* AuInO2 (gold indium oxide) in No. 166: MACE-MPA-0 (machine-learned potential) shear modulus (Hill average) 37.25 GPa, Young's modulus (Hill average) 100.2 GPa, elastic constant C11 144.1 GPa, elastic constant C12 66.54 GPa, elastic constant C13 84.56 GPa, elastic constant C33 249.9 GPa